{"formula": "amorphous hydrogenated silicon carbide (a-SiC:H) containing 42 at.% hydrogen (Si₄₀C₄₄H₆₀ model)", "case": "reaction Si-C + HF → Si-F + H-C of one molecule with one Si-C bond, at one 1.91 Å bond picked for a low product, with the attacked Si bonded to 1 H and 3 C, and the leaving C to 1 H and 3 Si at angles of 101°, 103° and 131° to the bond", "xc": "r2SCAN+rVV10", "remark": "not checked against measurements; the glass is a bond-switching model", "energy of the molecule beside the bond before it reacts (relative to the free gas and the empty glass) [eV]": -0.32}
{"formula": "phosphosilicate glass (PSG) with P:Si = 1:8 (Si₃₂P₄O₇₄ model)", "case": "reaction P-O + HF → P-F + H-O of one molecule with one P-O bond, one scissile bond of 1.58 Å selected for a low-lying transition state, with 4 O around the target P and 2 P around the leaving O, whose other bond is at 132° to it", "xc": "rev-vdW-DF2 on r2SCAN+rVV10 geometries", "remark": "not checked against measurements; the glass is a bond-switching model; other bonds change too; the molecule is no longer intact at the start", "energy of the molecule beside the bond before it reacts (relative to the free gas and the empty glass) [eV]": -0.32}
{"formula": "Si₂₇C₁₈O₄₅H₅₄ model of organosilicate glass (SiCOH) with a methyl-to-silicon ratio of 2:3", "case": "reaction Si-CH3 + H2 → Si-H + CH4 of one molecule with one Si-CH3 bond, for one 1.84 Å Si–C bond selected for low product energy, attacked Si coordinated by 3 O and 1 C, leaving C by 3 H and 1 Si, at 107°, 112° and 113° to the breaking bond", "xc": "rev-vdW-DF2 on r2SCAN+rVV10 geometries", "remark": "not checked against measurements; the glass is a bond-switching model", "energy of the molecule beside the bond before it reacts (relative to the free gas and the empty glass) [eV]": 0.02}
{"formula": "Si₃₆N₂₂C₂₈H₅₄ model of a-SiCN:H at 39 at% H", "case": "reaction Si-N + H2O → Si-OH + H-N of one molecule with one Si-N bond, single site selected for low TS energy: bond length 1.77 Å, attacked Si bound to 2 N and 2 C, leaving N bound to 1 H and 2 Si at 116° and 118° to the breaking bond", "xc": "PBE0-D3(BJ) on r2SCAN+rVV10 geometries", "remark": "not checked against measurements; the glass is a bond-switching model", "energy of the molecule beside the bond before it reacts (relative to the free gas and the empty glass) [eV]": -0.41}
{"formula": "amorphous SiO2 with one OH group to six Si (modelled as Si36O75H6)", "case": "reaction Si-OH + H2 → Si-H + H2O of one molecule with one Si-OH bond, at one 1.61 Å bond picked as typical, with the attacked Si bonded to 4 O, and the leaving O to 1 H and 1 Si at an angle of 127° to the bond", "xc": "PBE0-D3(BJ) on r2SCAN+rVV10 geometries", "remark": "not checked against measurements; the glass is a bond-switching model", "energy of the molecule beside the bond before it reacts (relative to the free gas and the empty glass) [eV]": -0.14}
{"formula": "standard-density a-SiO₂ network prepared by the bond-switch technique", "case": "reaction Si-O + NH3 → Si-NH2 + H-O of one molecule with one Si-O bond, one bond chosen as representative, 1.62 Å long, coordination 4 O at the attacked Si and 2 Si at the leaving O, angle at that O 157°", "xc": "r2SCAN+rVV10", "remark": "not checked against measurements; the glass is a bond-switching model", "energy of the molecule beside the bond before it reacts (relative to the free gas and the empty glass) [eV]": -0.28}
{"formula": "BPSG oxide with atomic ratios B/Si = 3/14 and P/Si = 2/14 (simulation cell Si₂₈B₆P₄O₇₅)", "case": "reaction P-O + HF → P-F + H-O of one molecule with one P-O bond, single representative site, bond length 1.56 Å, bond angle 134° at the leaving O, nearest neighbors 4 O for the attacked P and 1 P and 1 Si for the leaving O", "xc": "rev-vdW-DF2 on r2SCAN+rVV10 geometries", "remark": "not checked against measurements; the glass is a bond-switching model", "energy of the molecule beside the bond before it reacts (relative to the free gas and the empty glass) [eV]": -0.45}
{"formula": "amorphous Si2N2O", "case": "reaction Si-N + H2 → Si-H + H-N of one molecule with one Si-N bond, at one 1.88 Å bond picked for a low transition state and for a low product, with the attacked Si bonded to 4 N, and the leaving N to 3 Si at angles of 89° and 156° to the bond", "xc": "rev-vdW-DF2 on r2SCAN+rVV10 geometries", "remark": "not checked against measurements; a learned potential made the glass", "energy of the molecule beside the bond before it reacts (relative to the free gas and the empty glass) [eV]": 0.59}
{"formula": "amorphous SiBCN with 8% H (modelled as Si28B24N54C8H10)", "case": "reaction Si-N + NH3 → Si-NH2 + H-N of one molecule with one Si-N bond, at one 1.71 Å bond picked for a low transition state, with the attacked Si bonded to 2 N and 1 C, and the leaving N to 3 Si at angles of 112° and 114° to the bond", "xc": "r2SCAN on r2SCAN+rVV10 geometries", "remark": "not checked against measurements; the glass is a bond-switching model; this glass's gap and easiest reactions may be those of defects", "energy of the molecule beside the bond before it reacts (relative to the free gas and the empty glass) [eV]": -1.61}
{"formula": "amorphous carbon-doped silicon oxide (SiCOH) with a methyl/Si molar ratio of one third (represented by Si₃₀C₁₀O₅₅H₃₀)", "case": "reaction Si-CH3 + H2O → Si-OH + CH4 of one molecule with one Si-CH3 bond, at one 1.83 Å bond picked as typical, with the attacked Si bonded to O at 1.61, O at 1.62, O at 1.64 and C at 1.83 Å, and the leaving C to 3 H and 1 Si at angles of 110°, 111° and 112° to the bond", "xc": "r2SCAN on r2SCAN+rVV10 geometries", "remark": "not checked against measurements; the glass is a bond-switching model", "energy of the molecule beside the bond before it reacts (relative to the free gas and the empty glass) [eV]": -0.18}
{"formula": "amorphous Si₃₆F₈O₆₈ representing fluorosilicate glass (SiOF) with 7 at.% F", "case": "reaction Si-F + NH3 → Si-NH2 + HF of one molecule with one Si-F bond, for a single site chosen for its low-energy product, bond length 1.58 Å, the Si under attack bound to 1 F and 3 O and the departing F to 1 Si", "xc": "rev-vdW-DF2 on r2SCAN+rVV10 geometries", "remark": "not checked against measurements; the glass is a bond-switching model", "energy of the molecule beside the bond before it reacts (relative to the free gas and the empty glass) [eV]": -0.33}
{"formula": "amorphous silicon oxycarbide with 9% C and no H (modelled as Si42C10O64)", "case": "reaction Si-O + HCl → Si-Cl + H-O of one molecule with one Si-O bond, at one 1.67 Å bond picked as typical, with the attacked Si bonded to 3 O and 1 C, and the leaving O to 2 Si at an angle of 131° to the bond", "xc": "rev-vdW-DF2 on r2SCAN+rVV10 geometries", "remark": "not checked against measurements; the glass is a bond-switching model", "energy of the molecule beside the bond before it reacts (relative to the free gas and the empty glass) [eV]": -0.51}